Simulation summary

InGa2P3 (I-4m2) by PBE+D3(BJ) → energy of formation -0.4 eV/atom
NiCu$_{2}$Hg (P4/mmm, No. 123) by PBEsol → energy of formation 0.1 eV/atom
NbVB (P3m1, No. 156) by SCAN → energy of formation -0.2 eV/atom
WNbC$_{2}$ (Imm2, No. 44) by r2SCAN → energy of formation -0.2 eV/atom
PdPtGe (I-4m2) by r2SCAN → energy of formation -0.5 eV/atom
ordered Cd$_{0.5}$Mg$_{0.5}$S (P3m1, No. 156) by PBEsol → energy of formation -1.0 eV/atom
Heusler TiNi$_{2}$Al by MACE-MPA-0 (machine-learned potential) → energy of formation -0.6 eV/atom
ordered MoAs$_{0.5}$P$_{0.5}$ (P$\bar{6}$m2, No. 187) by r2SCAN → energy of formation -0.5 eV/atom